* PbTiNb₂Sr₄O₁₂ (space group P4/mmm): DFT (PBEsol) (remark: doubtful: the cell and its end members may not have kept one structure) energy of mixing ΔE_mix (reference states: Sr₂NbTiO₆ and Sr₂NbPbO₆, both in space group P4/mmm) 21.68 meV atom⁻¹